## Ba3RuO6 (P2_1/c)
time-dependent r2SCAN results
TDDFT principal electron energy-loss peak position: 28.3 eV

## CuMnHfS4 (Imma)
time-dependent r2SCAN results
TDDFT principal electron energy-loss peak position: 20.9 eV